DFT results

K₂NiO₂ (I4/mmm, No. 139), (110) face, thickness t = 11.1 Å; r2SCAN meta-GGA; largest spin moment on one atom 1.331 μB
Ba₂O₉V₃ (P2₁, No. 4), hafnium at the vanadium position (site 3 of 3), 1/6 substitution; r²SCAN+rVV10 (remark: doubtful: differences from other cells or methods may come from unequal k-meshes, smearings or other settings); largest spin moment on one atom 0.830 μB
Ca₂Ga₃MnPt₄ (P4̄m2, No. 115), neutral interstitial nitrogen, cell size N_atoms = 30; HSE06 hybrid DFT (remark: doubtful: the result may have an error that comes from the set-up or the analysis); largest spin moment on one atom 4.291 μB
CrO₄U (P2₁/c, No. 14); PBEsol+SOC; largest spin moment on one atom 2.691 μB; largest orbital moment on one atom, in size 0.902 μB